DFT results

compound  space group  system  method  result
V2IBr3  Pc  -  r²SCAN  net moment 1.0 μB per atom
L12 NbCo3  Pm-3m  no spin  r²SCAN  shear modulus 147 GPa; Young's modulus 371 GPa